Simulation summary

SevenNet-0+D3(BJ) (machine-learned potential) run on aluminium tetraoxycarbide (Al4CO4) (space group Cmc2_1), Br-on-C substitution, sublattice concentration 1/6 finished: substitution energy = 2.4 eV
PBEsol run on ZnSnBi2 (space group I-42d), Sc substituting for Sn, 1 in 8 finished: substitution energy = 0.0 eV
LDA run on Mo3Ni2N (space group P4132), O substituting for N, 1 in 4 (remark: doubtful: it includes the strain energy of another functional's geometry) finished: substitution energy = -0.5 eV
HSE06 run on A15 IrMo3, Pd-on-Mo substitution, sublattice concentration 1/24 (remark: doubtful: the cells may differ in a second way, such as a distortion that only some of them made, so their differences needn't come from the stated change) finished: substitution energy = -0.4 eV
optB88-vdW run on F6GeHg (space group R-3), In-on-Hg substitution, sublattice concentration 1/4 (remark: doubtful: it includes the strain energy of another functional's geometry) finished: substitution energy = -2.6 eV
PBEsol+D3 run on chalcopyrite CuGaTe2 (space group I-42d), Zn substituting for Ga, 1 in 8 (remark: doubtful: it includes the strain energy of another functional's geometry) finished: substitution energy = 0.5 eV
PBEsol run on 4Hb-TaS2 (space group P63/mmc), Nb substituting for Ta (site 1 of 2), 1 in 12 (remark: doubtful: it includes the strain energy of another functional's geometry) finished: substitution energy = 0.0 eV
AM05 run on HfK2O6Ta (space group Fm-3m), Y-on-K substitution, sublattice concentration 1/8 (remark: doubtful: it includes the strain energy of another functional's geometry) finished: substitution energy = -7.1 eV
PET-OMat-S (machine-learned potential) run on Ag3BiSe4 (space group I-42m), Mg-on-Ag substitution (site 1 of 2), sublattice concentration 1/12 finished: substitution energy = -2.3 eV
HSE06 run on C2Ge2Sc3Zr (space group P3m1), Hf-on-Sc substitution (site 1 of 3), sublattice concentration 1/12 finished: substitution energy = -0.4 eV
PBEsol run on Co2NbRh (space group P4/mmm), Cu-on-Rh substitution, sublattice concentration 1/8 finished: substitution energy = 0.8 eV
HSE06 run on TiTaRuCo (space group Pmmm), Pd substituting for Co, 1 in 8 (remark: doubtful: it includes the strain energy of another functional's geometry) finished: substitution energy = 0.6 eV
r2SCAN run on Al2GeNi5 (space group C2/m), Si-on-Ge substitution, sublattice concentration 1/4 finished: substitution energy = -0.6 eV
r2SCAN+D3(BJ)-ATM run on Ba2MgP2 (space group Ibam), S-on-P substitution, sublattice concentration 1/12 finished: substitution energy = -1.1 eV
HSE06 run on LaPbPd (space group P31m), Sn-on-Pb substitution, sublattice concentration 1/9 (remark: doubtful: it includes the strain energy of another functional's geometry) finished: substitution energy = -0.4 eV
WC run on cubic BaNbO3, Cd-on-Nb substitution, sublattice concentration 1/8 (remark: doubtful: it includes the strain energy of another functional's geometry) finished: substitution energy = 3.6 eV